Computed values

Calculations on a neutral hydrogen interstitial defect in Mg₂FeGa₃ (P6₃/mmc, hexagonal) (36 atoms per supercell, pure elements as reference) with r2SCAN yield a defect formation energy of 0.30 eV. Calculations on a neutral germanium vacancy in ordered Si₀.₅Ge₀.₅ (P4₁22, tetragonal) (Si-rich limit, 64-atom supercell) with PET-OMAD-S (machine-learned potential) yield a defect formation energy of 2.60 eV. With SevenNet-l3i5 (machine-learned potential), we obtain for a neutral iridium vacancy (next to 12 Ir) in WIr₇ (Fm-3m, cubic) (Ir-rich limit, 32-atom supercell) a defect formation energy of 1.27 eV. With MS-B86bl, we obtain for a neutral carbon vacancy (site 4 of 6) in ordered Ge₀.₅Si₃Sn₀.₅C₃ (Cm, monoclinic) (28 atoms per supercell, pure elements as reference) (remark: doubtful: it includes the strain energy of another functional's geometry) a defect formation energy of 3.87 eV. With PET-OMat-S (machine-learned potential), we obtain for a neutral Sn-on-Bi antisite in Sn2BiSbSe5 (Cm) (36-atom cell, from the pure elements) a defect formation energy of -0.17 eV. Calculations on a neutral tantalum antisite on the antimony site in TaPd₉Sb₂ (P4/mmm, tetragonal) (24 atoms per supercell, pure elements as reference) with PBEsol yield a defect formation energy of 0.09 eV. Calculations on a neutral carbon interstitial defect in Ti₈Sn (I4/mmm, tetragonal) (Sn-rich limit, 27-atom supercell) with PBEsol yield a defect formation energy of -1.84 eV. Calculations on a neutral magnesium vacancy in MgSc₂In (Fm-3m, cubic) (32 atoms per supercell, pure elements as reference) with r2SCAN+D3(BJ)-ATM yield a defect formation energy of 1.03 eV.